Calculated properties

When trigonal Mg₃BiSb (No. 156) is calculated with r2SCAN and r2SCAN+rVV10 (remark: signs depend on the cell's orientation), the Pockels coefficient (r33) is -0.17 pm/V, the Pockels coefficient (r51) is -0.16 pm/V, the Pockels coefficient (r13) is 0.14 pm/V and the Pockels coefficient (r22) is 0.10 pm/V.